Q: What does optB88-vdW//rev-vdW-DF2 give for the elementary step MoOF2* + * → MoF2* + O* on Mo(111) (remark: this method puts whole depositions too far uphill)?
A: The reaction energy at infinite separation of the adsorbed species is 0.15 eV.

Q: What does rev-vdW-DF2//r2SCAN+rVV10 give for the reaction SiH3(NiPr2) → SiH2(NiPr2)* + H* (SiH3(NiPr2) = (diisopropylamino)silane) at a full inhibitor layer of aniline (bound by aniline → C6H6N* + ½ H2; 1.9 per nm²), less one molecule per cell, on pristine Ru(0001) (A = 1.57 nm² per cell) (remark: not checked against measurements; other bonds change too)?
A: The final-state energy with products adsorbed, relative to reactants at infinite separation is -3.99 eV.